Simulation summary

With r2SCAN+rVV10, we obtain for CaTa₂F₁₂ (P2₁) an E_form of -3.68 eV atom⁻¹.